Simulation summary

* yttrium nickel silicide Y2Ni3Si2 [C2/m]: r2SCAN small-sphere absorption in water over the 400–700 nm range 19 μm²/μm³, small-sphere absorption in water over the 700–1350 nm range 6.3 μm²/μm³
* intermetallic YPtAg [P-1]: r2SCAN small-sphere absorption in water over the 400–700 nm range 17 μm²/μm³, small-sphere absorption in water over the 700–1350 nm range 7.0 μm²/μm³
* strontium platinum scandium oxide Sr2PtScO6 [Fm-3m]: r2SCAN small-sphere absorption in water over the 400–700 nm range 2.6 μm²/μm³, small-sphere absorption in water over the 700–1350 nm range 2.7 μm²/μm³
* erbium copper silicide Er3Cu4Si4 [Immm]: r2SCAN small-sphere absorption in water over the 400–700 nm range 12 μm²/μm³, small-sphere absorption in water over the 700–1350 nm range 5.0 μm²/μm³
* intermetallic Er5NiPb3 [P6_3/mcm]: r2SCAN small-sphere absorption in water over the 400–700 nm range 15 μm²/μm³, small-sphere absorption in water over the 700–1350 nm range 6.3 μm²/μm³
* intermetallic Y3Ag2Zn4 [C2/m]: r2SCAN small-sphere absorption in water over the 400–700 nm range 36 μm²/μm³, small-sphere absorption in water over the 700–1350 nm range 4.7 μm²/μm³
* lanthanum nickel phosphide La2NiP2 [P6_3/mmc]: r2SCAN small-sphere absorption in water over the 400–700 nm range 15 μm²/μm³, small-sphere absorption in water over the 700–1350 nm range 4.9 μm²/μm³
* ZnMn2Se4 [Fd-3m]: r2SCAN small-sphere absorption in water over the 400–700 nm range 15 μm²/μm³, small-sphere absorption in water over the 700–1350 nm range 17 μm²/μm³